DFT results

When Al1 In2 Ti5 in #139 is calculated with r²SCAN (remark: the magnetic order is undecided), the maximum atomic magnetic moment μ_max is 0.63 μB, the volume magnetization μ0M is 0.00 T and the abs(P(EF)) is 0.00 %.

We ran DD-RSH-CAM with spin-orbit coupling on Mg3 S4 Zn1 in #215 and found that its calculated E_gap is 5.11 eV.

We ran r²SCAN on Cd1 N1 Zr2 in #63 and found that its average volume per atom is 17.0 Å^3/atom.

When the (10-11) surface of Li4LaP2 in R-3m is calculated with r²SCAN, the work function Φ is 1.71 eV.